compound	symmetry	system	method	remark	result
the gas-phase dissociation AlBr3⁻ → AlBr2⁻ + Br	-	-	ωB97M-V//ωB97X-D3(BJ)	not checked against measurements	dissociation energy at 0 K 3.03 eV
reaction AlH(CH3)2Br* + TiBr3* → Ti(CH3)Br3* + AlH(CH3)Br* on the Al-terminated Al3Ti(110) surface	-	-	RPBE//rev-vdW-DF2	the program warned about an electronic state	activation barrier from the separately adsorbed reactants 0.61 eV
vitreous Ta2O5	-	one H2 molecule	r2SCAN+rVV10	not checked against measurements; a learned potential made the glass; in some cells a lower path may be missing, or the top is approximate, as no saddle converged	barrier to permeation (highest point of the easiest path through the glass, relative to the free gas, median over 5 cells) 1.06 eV; barrier to permeation with zero-point energy (highest point of the easiest path through the glass, relative to the free gas, median over 5 cells) 1.24 eV; barrier to diffusion (highest point of the easiest path through the glass, relative to the lowest site, median over 5 cells) 1.16 eV; barrier to diffusion with zero-point energy (highest point of the easiest path through the glass, relative to the lowest site, median over 5 cells) 1.25 eV
[Co(C2H7NO)(H2O)4]3+ in water	-	octahedral, singlet, ligand bound by 1 alcohol OH and 1 amine N, protonated at coordinated alcohol O; ligand, in any protonation state: ethanolamine	B3LYP-D4/C-PCM with no outer waters	-	O-H bond length of the most positive H 0.976 Å; zero-point energy 550.4 kJ/mol; coordination number of Co 6
gas-phase protolysis Cu(iPr-amd) + CH3OH → Cu(CH3O) + HiPr-amd	-	HiPr-amd: N,N'-diisopropylacetamidine, iPr-amd: N,N'-diisopropylacetamidinate	r2SCAN-D4//ωB97X-D3(BJ)	the same calculation in ωB97M-V missed its lab check on activation energies; the saddle lies below the separated products	activation enthalpy at 298 K (from separated reactants, singlet path) -114.2 kJ/mol
removal of one fluorine atom from an isolated BF(NH2)2 molecule to leave B(NH2)2	-	-	PBE0-D3(BJ)//ωB97X-D3(BJ)	not checked against measurements	bond dissociation energy at 0 K 7.01 eV
alpha-quartz SiO2	P3221	Re on Si's site, net spin 1 μB at charge +2 and 2 μB at charge +1	HISS	such values missed their lab check	vertical emission energy if radiative (electron capture at charge +2) 5.68 eV; vertical photoionization energy (electron release from charge +1) 8.37 eV; vertical emission energy if radiative (hole capture at charge +1) 0.60 eV; vertical photoionization energy (hole release from charge +2) 3.30 eV
isolated system of two neutral boron atoms	-	lowest potential curve found, separated-atom asymptote set to zero	scalar-relativistic PBE0	not checked against measurements	interaction energy (0.6 Å apart) 52.07 eV; interaction energy (0.7 Å apart) 34.14 eV; interaction energy (0.8 Å apart) 22.06 eV; interaction energy (0.9 Å apart) 13.49 eV; interaction energy (1 Å apart) 7.525 eV; interaction energy (1.1 Å apart) 2.525 eV
dissociation of Zn(C2H5)(hfac)* into Zn(C2H5)* and hfac* on Cu(111)	-	hfac: hexafluoroacetylacetonate	r2SCAN+rVV10//rev-vdW-DF2	this method puts whole depositions too far uphill	reaction energy (each species adsorbed separately) 0.20 eV
Gd-doped brookite TiO2 (2 Gd on Ti sites and 1 oxygen vacancy per 8 f.u.)	-	energetically most favorable arrangement found, stress-free cell (P-1)	HSE06 on r2SCAN+rVV10 geometries	not checked against measurements; the brookite cell is partly reconstructed; the brookite cell's phonons weren't tested; 4f levels left out	calculated band gap 4.3 eV
oxygen vacancy (V_O) close to the interface between amorphous Al2O3 and amorphous InGaZn4O7	-	5.2 angstroms inside the Al2O3 (amorphous) from interface 1	HSE06 hybrid DFT	one site in one model; shallow levels aren't counted; a nearby site is lower; a lower state of another sort isn't counted; includes a wider rearrangement of the stack; a lower structure may be missing	stable charge across the gap of amorphous InGaZn4O7 2 e
monoclinic (P21/c) HfO2 with Si on 6.25% of the cation sites	-	clamped to the polar phase's (111) plane at -1% biaxial strain, in its own lowest orientation, one quasi-random Hf30Si2O64 cell	r2SCAN+rVV10	the monoclinic phase is strongly distorted	mean Born effective charge of Si 4.12 e; mean Born effective charge of Hf 5.16 e; mean Born effective charge of O -2.55 e